Computed values

At the r2SCAN meta-GGA level, the recoil ejection of MgCl from the surface of initially bare MgO(100), then modified (O replaced by 2 Cl: 5.7 per nm²) (kick along the outward normal to the group MgCl as a whole with ligands that it shared with its neighbours, which has 5 Mg-Cl and 1 Cl-Mg bonds to the surface and whose Mg lies 1.42 Å below the highest atom, 1.41 nm² cell at 0 K) shows a mean magnesium-chlorine bond length to the surface before the kick of 2.60 Å, a Cl–Mg bond length to the surface before the recoil of 2.41 Å, a pre-kick Mg-Cl bond length in the group of 2.42 Å, an initial net Bader charge of the group of 0.87 e, an initial Bader charge of the Mg recoil atom of 1.70 e and a mean Bader charge on the bonded Cl neighbors before the kick of -0.86 e.